First-principles data

Task: estimate the r2SCAN result for Hf3Os2Sb2(001) surface in I4/mmm.
Answer: WF 4.79 eV

Q: What does r2SCAN+rVV10 give for Mg26BeO27(100) surface in Fm-3m?
A: The γ_surf is 1.23 J/m².

Task: estimate the r2SCAN result for Zr3Re10N20 in Pmma.
Answer: formation energy -0.51 eV per atom

Q: What does r2SCAN+rVV10 give for Ca2Bi10O17(001) surface in P1?
A: The γ_surf is 0.21 J/m².